First-principles data

crystal  symmetry  case  theory  result
orthorhombic PtSi2C2Sn  Imm2  uniaxial [100] strain of +1%  PBE  a-axis lattice constant 3.105 Å; cell parameter along the b axis 3.221 Å; lattice constant c 17.35 Å; theoretical density 7.541 g/cm3; average nearest-neighbor distance ⟨dNN⟩ 2.015 Å; d_min(Pt–first shell) 2.388 Å
trigonal VPtSSe3  P3m1  +0.8% (0001) biaxial strain  PBE+D3(BJ)  a-axis lattice constant 3.585 Å; lattice constant c 10.45 Å; theoretical density 7.355 g/cm3; average nearest-neighbor distance ⟨dNN⟩ 2.478 Å; d_min(Pt–first shell) 2.407 Å; distance from Pt to its farthest first-shell neighbor 2.482 Å
HfTiSi4  Amm2  -3% biaxial strain in the (001) plane  PBE  a-axis lattice constant 3.508 Å; cell parameter along the b axis 3.504 Å; lattice constant c 14.50 Å; theoretical density 6.312 g/cm3; average nearest-neighbor distance ⟨dNN⟩ 2.480 Å; d_min(Si–first shell) 2.367 Å
CaPbTi2O6  Pmm2  -  PBEsol  a-axis lattice constant 3.744 Å; cell parameter along the b axis 7.573 Å; lattice constant c 4.468 Å; theoretical density 5.755 g/cm3; average nearest-neighbor distance ⟨dNN⟩ 1.960 Å; d_min(O–first shell) 1.754 Å
Hf2CSi  R-3m  at 8 GPa  PBE  a-axis lattice constant 3.247 Å; lattice constant c 19.63 Å; theoretical density 11.04 g/cm3; average nearest-neighbor distance ⟨dNN⟩ 2.382 Å; d_min(Hf–first shell) 2.259 Å; distance from Hf to its farthest first-shell neighbor 2.259 Å
monoclinic TaVO5  Pm  -  LDA  a-axis lattice constant 3.740 Å; cell parameter along the b axis 3.605 Å; lattice constant c 6.292 Å; theoretical density 6.209 g/cm3; average nearest-neighbor distance ⟨dNN⟩ 1.814 Å; cell angle beta (conventional cell) 100.5 degrees
tetragonal Sc5In2N7  I4/mmm  uniaxial [001] strain of +1.5%  PBE  a-axis lattice constant 3.217 Å; lattice constant c 32.72 Å; theoretical density 5.420 g/cm3; average nearest-neighbor distance ⟨dNN⟩ 2.264 Å; d_min(In–first shell) 2.275 Å; distance from In to its farthest first-shell neighbor 2.417 Å
SnZnO2  P4mm  -  r²SCAN+D3(BJ)  a-axis lattice constant 3.879 Å; lattice constant c 13.23 Å; theoretical density 5.406 g/cm3; average nearest-neighbor distance ⟨dNN⟩ 2.095 Å; d_min(Sn–first shell) 2.216 Å; distance from Sn to its farthest first-shell neighbor 2.250 Å